BiAuCa (F-43m); DFT-r2SCAN; net magnetization: 0.00 μB per atom
CaCu2O2 (I41/amd); r²SCAN+rVV10; net magnetization: 0.00 μB per atom